| formula | system | method | remark | result |
|---|---|---|---|---|
| tetragonal (P42/nmc) HfO2 with uncompensated O vacancies on 1.56% of the O sites | in-plane lattice fixed to that of the (001)-oriented polar phase under -2% biaxial strain, own lowest-energy orientation, Hf32O63 supercell | LDA | not checked against measurements | calculated energy gap (counting any defect levels) 1.52 eV |
| solid Ga(MeCN)Cl3 | molecular crystal, space group P21/c | r²SCAN-D4//rev-vdW-DF2 | the same calculation in rev-vdW-DF2 missed its lab check on differences between like compounds | static energy of sublimation ΔE_sub, phonons and molecular vibrations excluded 113.3 kJ mol⁻¹; subl. enthalpy (298 K) 108.6 kJ mol⁻¹; D4 dispersion contribution to the static sublimation energy 36.2 kJ mol⁻¹ |